Simulation summary

formula  symmetry  system  theory  remark  surface energy [J/m2]
D019 Ir3W  P6_3/mmc, #194  (10-11)-oriented surface, 9.7-Å-thick slab  DFT-LDA  doubtful: it includes the strain energy of another functional's geometry  4.21
AlGaHf  P4/nmm, #129  (100)-oriented surface, 9.6-Å-thick slab  HSE06 hybrid DFT  doubtful: it includes the strain energy of another functional's geometry  1.75
KP2Rh2  I4/mmm, #139  (100)-oriented surface, 7.8-Å-thick slab  SevenNet-0 (machine-learned potential)  -  0.81
TiMo8  C2/m  (100) surface, 12.0 Å film  EAM (force field)  -  2.80
InMgRh2  Fm-3m, #225  (110)-oriented surface, 8.9-Å-thick slab  HSE06 hybrid DFT  doubtful: it includes the strain energy of another functional's geometry  1.66
LiO  Pnma, #62  (001)-oriented surface, 12.3-Å-thick slab  HSE06 hybrid DFT  -  0.91
CsGeS5Ta  P-1, #2  (010)-oriented surface, 13.2-Å-thick slab  DFT (PBEsol)  -  0.24
RhPt8Pd2  C2/m  (001) surface, 17.8 Å film  DFT (PBEsol)  -  2.22
FrLuS2  P6_3/mmc, #194  (11-20)-oriented surface, 9.9-Å-thick slab  PET-MAD-S 1.6 (machine-learned potential)  -  0.50
Cu4La3Ru2  C2/m, #12  (110)-oriented surface, 7.8-Å-thick slab  optB88-vdW  -  1.32
HfN3NbTi  P3m1, #156  (11-20)-oriented surface, 9.3-Å-thick slab  MACE-MPA-0 (machine-learned potential)  -  2.16
HfLaRh2  P4/mmm, #123  (110)-oriented surface, 4.6-Å-thick slab  PET-MAD-S 1.6 (machine-learned potential)  -  1.24
Co2P2Y  P4/nmm, #129  (100)-oriented surface, 3.9-Å-thick slab  r2SCAN meta-GGA  -  1.44
CsKS  P4/nmm, #129  (100)-oriented surface, 10.1-Å-thick slab  HSE06 hybrid DFT  -  0.21
YScZnIn  F-43m  (110) surface, 10.0 Å film  MS1  doubtful: it includes the strain energy of another functional's geometry  1.11
Ag4Cu  P4/nmm  (100) surface, 5.7 Å film  DFT (PBEsol)  doubtful: the cells may differ in a second way, such as a distortion that only some of them made, so their differences needn't come from the stated change  1.26